* (0001) GaN capped with Al2O3, N atom (bonded to 3 Ga at 1.84 to 1.87 Å; 2.0 Å from the defect's centre; 4.2 Å into the GaN from the interface at the Ga face (0001) of GaN) at a Ga vacancy (charge +2; spin moment 1 μB; 3.4 Å into the GaN from the interface at the Ga face (0001) of GaN) in a stack: PBEsol ΔSCF on HSE06 geometries (remark: atoms' shifts narrowly missed their lab check; one small model of the interface; the glass has partly ordered; includes a wider rearrangement of the stack; atoms move off their sites) final-state (screening) part of the N 1s shift (relative to the mean line inside the GaN without the defect) -0.12 eV
* SiO2 on Si3N4, N atom (bonded to 3 Si at 1.71 to 1.76 Å; 6.6 Å from the defect's centre; 2.9 Å into the amorphous Si3N4 from the interface) at interstitial O (charge -2; 0.8 Å into the amorphous SiO2 from the interface) in a stack: PBEsol ΔSCF on HSE06 geometries (remark: atoms' shifts narrowly missed their lab check; one small model of the interface; atoms move off their sites) final-state (screening) part of the N 1s shift (relative to the mean line inside the amorphous Si3N4 without the defect) 0.19 eV